DFT results

* PF₃(a) → PF₂(a) + F(a) on the Rh(111) facet: r2SCAN+rVV10//rev-vdW-DF2 (remark: the same calculation in rev-vdW-DF2 missed its lab check; the slab's lower magnetic state isn't used) activation energy from the adsorbed reactant 1.05 eV, transition-state energy relative to the gas-phase reactant -1.23 eV
* BHI₂(a) → BHI(a) + I(a) on the Mo(321) facet: harmonic transition-state theory on RPBE//rev-vdW-DF2 (remark: no saddle, as the path falls straight to the products; further bonds break past the saddle) log10 k_fwd (s⁻¹) at 200 °C 11.6, log10 k_fwd (s⁻¹) at 300 °C 11.8, log10 k_fwd (s⁻¹) at 400 °C 11.9, log10 of the reverse reaction rate per site in s⁻¹ at unit coverages and 300 °C -12.6, log10 of the reaction probability per incident gas molecule at 300 °C -0.9
* the reaction CH3C(CH2)CH3* → CH3C(CH)CH3* + H* on Si-terminated hexagonal MoSi2(10-11): r2SCAN+rVV10//rev-vdW-DF2 (remark: not checked against measurements) ΔE_r (each adsorbed species calculated separately) 0.18 eV
* NiAl(110) (clean surface), MoCl5 adsorbed, 0.92 nm² cell: transition-state theory on rev-vdW-DF2//r2SCAN+rVV10 (remark: not checked against measurements) Arrhenius activation energy for molecular desorption (250 °C) 2.97 eV, log10 of the molecular desorption rate constant in s⁻¹ at 150 °C -17.6, log10 of the molecular desorption rate constant in s⁻¹ at 250 °C -10.8, log10 of the molecular desorption rate constant in s⁻¹ at 350 °C -6.2, log10 of the molecular desorption rate constant in s⁻¹ at 450 °C -3.0
* reaction Ti(N(CH3)2)2Cl2(g) + 7 AlH3(N(CH3)3)(g) → Al3Ti(s) + 2 AlH2(N(CH3)2)(g) + 2 AlH2Cl(g) + 7 N(CH3)3(g) + 13/2 H2(g): r2SCAN+rVV10//rev-vdW-DF2 (remark: this method missed its lab check, putting depositions too far uphill) electronic energy of reaction 3.45 eV, reaction Gibbs energy at 200 °C with all gaseous species at partial pressures of 1 bar -2.88 eV, reaction Gibbs energy at 300 °C with all gaseous species at partial pressures of 1 bar -4.07 eV, reaction Gibbs energy at 400 °C with all gaseous species at partial pressures of 1 bar -5.27 eV
* wurtzite-structure GaN with 41.7% of its cation sites occupied by Y, stress-free, one quasi-random Ga28Y20N48 cell, lowest unconstrained path found for polarization reversal in 48 formula units: r2SCAN+rVV10 transition-state volume per cation 27.97 Å^3, axial ratio c/a at the transition state 1.523, computed band-gap energy (at the transition state) 1.96 eV
* the reaction SiFCH3* → CH3* + SiF* on Si-terminated Mo3Si(110): rev-vdW-DF2 (remark: not checked against measurements) ΔE_r (each adsorbed species calculated separately) 0.15 eV
* bare Ru(0001), reaction HfCp(OMe)3 → Hf(C5H5)(OMe)2* + OMe* (HfCp(OMe)3 = (cyclopentadienyl)trimethoxohafnium) at a full inhibitor layer of acetic acid (bound by AcOH → C2H3O2* + ½ H2; 7.6 per nm²), 1.57 nm² cell, gas at 10 Pa: transition-state theory on optB88-vdW//r2SCAN+rVV10 (remark: not checked against measurements; from a constrained structure, not a true saddle; the inhibitors move aside, over an unknown barrier; with estimated vibrations) Arrhenius activation energy for reaction from the adsorbed state (250 °C) 4.32 eV, base-10 logarithm of the unimolecular rate constant from the adsorbed state in s⁻¹ at 250 °C -32.6, decadic logarithm of the reaction probability per incident molecule at 250 °C -45.4